According to r2SCAN meta-GGA, C on Si's site next to a vacancy of N in β-Si3N4 (space group P63/m) (in its lowest form at each charge) (remark: not checked against measurements) has a transition level above valence band (+3/+1) of 0.15 eV, a pressure coefficient of the transition level's height above the valence band (+3/+1) of -26 meV/GPa and a pressure coefficient of the transition level's depth below the conduction band (+3/+1) of 40 meV/GPa.

According to HSE06 hybrid DFT, a Ni interstitial defect in rhombohedral LiNbO3 (space group R3c) (remark: a lower state may be missing; less sure for a partly filled d or f shell; a charge may not be stable; the host's gap is unsure; this method missed its lab check) has a transition level above valence band (+1/0) of 4.54 eV and a transition level below conduction band (+1/0) of 0.69 eV.

According to HSE06 hybrid DFT, interstitial O in non-crystalline InGaZnO4 (at a site where it rests at charge 0 as a peroxide ion, with O bonded to In at 2.15 Å, Ga at 2.20 Å, In at 2.30 Å, and O bonded to Ga at 1.95 Å, Zn at 2.13 Å) (remark: a learned potential made the glass; not checked against measurements, and a related check on crystals missed; one site in one model; includes a lasting rearrangement of the glass) has a transition level above valence band (0/-2) of 1.69 eV.

According to dielectric-dependent range-separated hybrid r2SCAN, an adatom of Cr on free-standing monolayer 2H-MoSe2 (remark: such values missed their lab check) has a transition level above valence band (+1/0) of 1.33 eV, a transition level below conduction band (+1/0) of 1.10 eV and a transition level relative to the vacuum level (+1/0) of -4.65 eV.

According to HSE06 hybrid DFT, a Co interstitial defect in h-BN (space group P63/mmc) (remark: a lower state may be missing; less sure for a partly filled d or f shell; a charge may not be stable; the host's gap may be too narrow; this method missed its lab check) has a transition level above valence band (+2/+1) of 0.22 eV and a transition level below conduction band (+2/+1) of 5.29 eV.

At the HSE06 hybrid DFT level, a P interstitial defect in alpha-Ga2O3 (remark: a lower state may be missing; the host's gap may be too narrow; this method missed its lab check) shows a transition level above valence band (+3/+1) of 3.96 eV and a transition level below conduction band (+3/+1) of 0.68 eV.

At the HSE06 hybrid DFT level, an As interstitial defect in rhombohedral Pb2ZrTiO6 (space group R3m) (remark: a lower state may be missing; an unsure finite-size correction; the host's gap is unsure; this method missed its lab check) shows a transition level above valence band (+5/+3) of 1.87 eV and a transition level below conduction band (+5/+3) of 2.06 eV.

At the r2SCAN with HSE06 band edges level, C on O's site in Dy2O3 (space group Ia-3) (remark: a charge may not be stable; the host's gap may be too narrow; 4f levels left out) shows a transition level above valence band (+3/+2) of 2.44 eV and a transition level below conduction band (+3/+2) of 3.02 eV.

At the DD-RSH-CAM level, Sb incorporated on the W sublattice in 2H-WS2 (space group P63/mmc) (remark: a charge may not be stable; this method missed its lab check) shows a transition level above valence band (-1/-2) of 1.55 eV and a transition level below conduction band (-1/-2) of 0.07 eV.

At the r2SCAN with HSE06 band edges level, W incorporated on the Y sublattice in YAG (Y3Al5O12) (space group Ia-3d) (remark: spin-orbit coupling matters here, and is left out; less sure for a partly filled d or f shell; the carriers may be the host's own; a charge may not be stable; the host's gap may be too narrow) shows a transition level above valence band (0/-1) of 5.89 eV and a transition level below conduction band (0/-1) of 0.37 eV.

At the r2SCAN meta-GGA level, Hg incorporated on the Si sublattice in 4H-SiC (space group P63mc) (Si_h site, net magnetic moment 3 μB when the charge is +1 and 2 μB when it is 0) (remark: this method missed its lab check) shows a transition level above valence band (+1/0) of 0.27 eV and a transition level below conduction band (+1/0) of 2.33 eV.

According to PBEsol on r2SCAN geometries, a single Ba impurity atom in fluorosilicate glass (FSG) (SiOF) with 7% F (mean over the most stable site of each cell) (remark: not checked against measurements; the glass is a bond-switching model) has a transition level above valence band (+2/0) of 3.73 eV.